With r2SCAN+rVV10, we obtain for an F atom (bonded to Si of the surface; one of 2 alike) of reacted XeF2 (split into Xe (with no bond to the surface) and 2 × F (on Si)) on F/Si(100)-(2×1) (1 ML, one F per dimer atom) (coverage 0.85 per nm²) (remark: other products may be lower) a bond length F-Si (to the surface) of 1.58 Å and a height above the adsorbate-free surface's top heavy atom of -0.1 Å.